Q: What does DFT (r2SCAN) give for O-vacancy defect in low-density a-InGaZnO$_{4}$ (4.75 g cm⁻³) (168-atom sample no. 3) (remark: a learned potential made the glass; not checked against measurements)?
A: The long-range migration barrier from the deepest site (charge +2) is 1.59 eV.